| Compound | Symmetry | Case | Theory | Remark | Result |
|---|---|---|---|---|---|
| hexagonal Na6GeSe | #187 | - | DFT (PBEsol) | - | density of electronic states g(E) within roughly 0.2 eV on either side of the Fermi level 0.277 states/eV per atom |
| rhombohedral MnFeCo3Ni3 | #166 | -0.8% biaxial strain in the (0001) plane | DFT (PBE) | - | density of electronic states g(E) within roughly 0.2 eV on either side of the Fermi level 1.182 states/eV per atom; spin polarization near the Fermi level -6.18 %; maximum site-projected spin moment 2.698 μ_B |
| NbCoSi2 | Pmmm | on the lattice of HfCoSi2 | DFT (r2SCAN) | - | density of electronic states g(E) within roughly 0.2 eV on either side of the Fermi level 0.612 states/eV per atom; mean Fermi velocity ⟨vF⟩ 3.849 10⁵ m/s; spin polarization near the Fermi level -18.91 %; maximum site-projected spin moment 1.156 μ_B |
| monoclinic SrTaZn4Sb4 | #10 | - | DFT (r2SCAN) | - | density of electronic states g(E) within roughly 0.2 eV on either side of the Fermi level 0.369 states/eV per atom |
| tetragonal K2AuGaI6 | #123 | - | WC | doubtful | density of electronic states g(E) within roughly 0.2 eV on either side of the Fermi level 0.129 states/eV per atom |
| monoclinic W3Ge2Si4 | #8 | at 4 GPa | DFT (r2SCAN) | - | density of electronic states g(E) within roughly 0.2 eV on either side of the Fermi level 0.084 states/eV per atom |
| monoclinic SnCdSeTe | #6 | on the lattice of SnGeSeTe | DFT (PBE) | doubtful | density of electronic states g(E) within roughly 0.2 eV on either side of the Fermi level 0.203 states/eV per atom; mean Fermi velocity ⟨vF⟩ 5.948 10⁵ m/s |
| rhombohedral PbGe9 | #160 | - | DFT (r2SCAN) | - | density of electronic states g(E) within roughly 0.2 eV on either side of the Fermi level 0.074 states/eV per atom |
| rhombohedral Gd2SeP | #166 | +1% biaxial strain in the (0001) plane | DFT (PBEsol) | doubtful | density of electronic states g(E) within roughly 0.2 eV on either side of the Fermi level 0.545 states/eV per atom |
| orthorhombic ZrNiSi2 | #31 | +0.5% biaxial strain in the (001) plane | DFT-LDA | - | density of electronic states g(E) within roughly 0.2 eV on either side of the Fermi level 0.280 states/eV per atom |
| monoclinic Ag2PbSnS4 | #12 | - | SCAN | - | density of electronic states g(E) within roughly 0.2 eV on either side of the Fermi level 0.196 states/eV per atom |
| orthorhombic TaCrN2 | #25 | on the lattice of TaWN2 | PW91 | - | density of electronic states g(E) within roughly 0.2 eV on either side of the Fermi level 0.487 states/eV per atom; mean Fermi velocity ⟨vF⟩ 2.039 10⁵ m/s; spin polarization near the Fermi level 65.26 %; maximum site-projected spin moment 1.012 μ_B |
| tetragonal SnIn2Se4 | #119 | - | DFT (PBEsol) | - | density of electronic states g(E) within roughly 0.2 eV on either side of the Fermi level 0.255 states/eV per atom |
| hexagonal ZrHfInC | #187 | - | rev-vdW-DF2 | - | density of electronic states g(E) within roughly 0.2 eV on either side of the Fermi level 0.271 states/eV per atom |
| Cu2PdH2 | I4/mmm | on the lattice of Li2PdH2 | DFT-LDA | - | density of electronic states g(E) within roughly 0.2 eV on either side of the Fermi level 0.236 states/eV per atom |
| WSe2 | P42/mnm | - | DFT (PBEsol) | - | density of electronic states g(E) within roughly 0.2 eV on either side of the Fermi level 0.616 states/eV per atom |
| tetragonal SnZnTe2 | #123 | - | rSCAN | - | density of electronic states g(E) within roughly 0.2 eV on either side of the Fermi level 0.526 states/eV per atom; mean Fermi velocity ⟨vF⟩ 7.491 10⁵ m/s |
| monoclinic Ag3Cu3Sn2 | #6 | +1% biaxial strain in the (100) plane | DFT (PBE) | - | density of electronic states g(E) within roughly 0.2 eV on either side of the Fermi level 0.292 states/eV per atom; E_strained − E_unstrained 0.802 meV per atom; ⟨σ∥⟩ (tension positive) 0.806 GPa |
| Fe2CoPt | Cmmm | on the lattice of Fe2CoNi | DFT (PBEsol) | doubtful | density of electronic states g(E) within roughly 0.2 eV on either side of the Fermi level 1.059 states/eV per atom; spin polarization near the Fermi level -6.90 % |
| trigonal PbSi3C2Ge2 | #156 | - | DFT (PBE) | - | density of electronic states g(E) within roughly 0.2 eV on either side of the Fermi level 0.212 states/eV per atom |
| cubic Sc2La | #227 | - | AM05 | - | density of electronic states g(E) within roughly 0.2 eV on either side of the Fermi level 3.512 states/eV per atom |
| AuNiIn | P63/mmc | - | DFT-LDA | - | density of electronic states g(E) within roughly 0.2 eV on either side of the Fermi level 0.446 states/eV per atom |
| monoclinic HfZrNi2Si4 | #6 | - | DFT-LDA | - | density of electronic states g(E) within roughly 0.2 eV on either side of the Fermi level 0.262 states/eV per atom |
| Pt2Mo-type VNi2 | Immm | - | DFT-LDA | - | density of electronic states g(E) within roughly 0.2 eV on either side of the Fermi level 0.817 states/eV per atom; mean Fermi velocity ⟨vF⟩ 3.664 10⁵ m/s |
| ErCoMnSi2 | I-4m2 | - | DFT (PBEsol) | not the ground state | density of electronic states g(E) within roughly 0.2 eV on either side of the Fermi level 2.382 states/eV per atom; spin polarization near the Fermi level -82.97 %; maximum site-projected spin moment 2.549 μ_B |
| Ti2W2VN5 | I4mm | - | RPBE | - | density of electronic states g(E) within roughly 0.2 eV on either side of the Fermi level 0.480 states/eV per atom |
| hexagonal Ru2Si | #194 | - | DFT (PBE) | - | density of electronic states g(E) within roughly 0.2 eV on either side of the Fermi level 1.287 states/eV per atom |
| A15 trichromium silicide | - | at 8 GPa | optB88-vdW | - | density of electronic states g(E) within roughly 0.2 eV on either side of the Fermi level 0.686 states/eV per atom |
| Be | P63/mmc | - | DFT (PBE) | - | density of electronic states g(E) within roughly 0.2 eV on either side of the Fermi level 0.059 states/eV per atom; unscreened plasma energy averaged over polarisation directions 5.655 eV; free-carrier plasma energy in the ab plane 6.056 eV; intraband plasma energy for polarisation parallel to the c axis 4.752 eV; direction-averaged ρλ 19.41 10⁻¹⁶ Ω m²; basal-plane ρλ 17.31 10⁻¹⁶ Ω m² |
| hcp yttrium | #194 | at 3 GPa | revPBE | - | density of electronic states g(E) within roughly 0.2 eV on either side of the Fermi level 1.882 states/eV per atom |
| trigonal Si3CGe2 | #156 | - | GFN1-xTB (tight binding) | - | density of electronic states g(E) within roughly 0.2 eV on either side of the Fermi level 0.072 states/eV per atom |
| rock-salt titanium(IV) carbide | #225 | - | DFT (PBE) | - | density of electronic states g(E) within roughly 0.2 eV on either side of the Fermi level 0.149 states/eV per atom |